Computed values

compound & space group & system & functional & remark & result & lab value \\
\hline
GeS (germanium monosulfide) & - & freestanding sheet & DFT (LDA) & - & calculated band gap 1.06 eV & - \\
NiSi2 & - & (111) film, about 9 Å thick, with Pt for the outermost Si & DFT-PBE & - & electronic density of states near the Fermi level (within about 0.2 eV) 0.440 states/eV per atom & - \\
La₂O₂Se (lanthanum oxyselenide) & P3̄m1, #164 & Sb on the Se site, 1 in 6 & DFT-PBEsol & - & cell length a 4.047 Å; c-axis length 7.232 Å; average distance from the impurity site to the 6 nearest atoms 3.208 Å; change in cell volume per atom 1.763 % & - \\
Mg3Cd3S3TeSe2 & P31m & - & PET-MAD-S 1.6 (machine-learned potential) & - & E_form -1.10 eV per atom & - \\
CdPdO₂ & Pmna, #53 & - & DFT-PBEsol & - & modulus of rigidity (Hill average) 18.36 GPa; VRH-averaged elastic modulus E 52.77 GPa; ν (Hill average) 0.437; longitudinal wave velocity of the polycrystalline aggregate 4.698 km/s; polycrystalline shear wave velocity 1.569 km/s & - \\
Cd5S4Te & R3m & (11-20) surface, 6.3 Å film & DFT-PBEsol & - & valence band maximum below the vacuum level 5.67 eV & - \\
Bi4Sb2Te9 & Cm & sheet, 2 layers & r²SCAN+D4 & doubtful & valence band maximum below the vacuum level 4.94 eV & - \\
HfOS & P213 & (001) surface, 8.4 Å film & DFT (LDA) & doubtful: it includes the strain energy of another functional's geometry & surface energy σ 1.89 J/m² & - \\
beta-Ge3N4 & P63/m & (0001) surface, 4.6 Å film & DFT (LDA) & doubtful: it includes the strain energy of another functional's geometry & surface energy σ 2.51 J/m² & - \\
SbI₃F₈ & P1̄, #2 & - & PBEsol+D3 & doubtful & hole conductivity effective mass (directional harmonic mean) 3.924 mₑ & - \\
(112̄0)-oriented CdInAlO₄ surface & R3m, #160 & 5.0 Å film & DFT-PBE & - & calculated band gap 0.87 eV & - \\
Pb3GeSn2 & Imm2 & (010) surface, 20.9 Å film & DFT-r2SCAN & - & work function φ 4.37 eV & - \\
WMoO₆ & Pm, #6 & freestanding sheet, 2 layers & rVV10 & doubtful & EA 8.07 eV & - \\
(101)-oriented KInTe₂ surface & I4/mcm, #140 & 8.5 Å film & HSE06@PBE & - & calculated band gap 2.06 eV & - \\
CoPdTe4 & P2/m & neutral Pd vacancy, 24-atom cell & DFT (LDA) & - & average outward movement of the atoms coordinating the defect site -0.022 Å; greatest distance moved by any host atom 0.161 Å & - \\
KRbSn₂O₃ & R3̄m, #166 & - & DFT-PBEsol & - & hole conductivity effective mass (directional harmonic mean) 0.193 mₑ; modulus of rigidity (Hill average) 21.96 GPa; VRH-averaged elastic modulus E 52.30 GPa; C11 80.68 GPa; C12 22.85 GPa; C13 4.94 GPa & - \\
(101̄0)-oriented Ta₂NbC₃ surface & P3̄m1, #164 & 8.2 Å film & DFT-PBEsol & - & surface energy σ 3.66 J/m² & - \\
CoCu & P3̄m1, #164 & Ag on the Cu site (next to 3 Co and 9 Cu), 16.7% Ag & DFT-PBE & - & cell length a 2.569 Å; c-axis length 12.62 Å; average distance from the impurity site to the 12 nearest atoms 2.689 Å; change in cell volume per atom 4.816 % & - \\
brucite-type H₂CoO₂ & - & freestanding sheet, 1 layer & rev-vdW-DF2 & - & electronic density of states near the Fermi level (within about 0.2 eV) 0.857 states/eV per atom; spin polarization near the Fermi level -99.54 %; largest on-site spin moment 2.606 μ_B & - \\
InGaAlP₃ & P3m1, #156 & - & PET-OMAD-S (machine-learned potential) & - & E_form -0.37 eV per atom & - \\
α-boron oxide & - & - & DFT-PBEsol & - & calculated widest band gap in the vicinity of the Fermi level 6.337 eV; calculated energy separation between the highest filled and lowest empty states 6.337 eV & band gap 9.0 eV (α, hexagonal) \\
MoW₂O₉ & P3̄m1, #164 & - & DFT-PBEsol & - & volume 13.7 Å³ per atom & - \\
Ba₂Sr₂HfNbTi₂O₁₂ & P4̄m2, #115 & - & MACE-MPA-0 (machine-learned potential) & - & E_form -3.25 eV per atom & - \\
(112̄0)-oriented Mg₂Sb₃ surface & P3̄m1, #164 & 9.6 Å film & PBE+D3(BJ) & - & work function φ 4.05 eV & - \\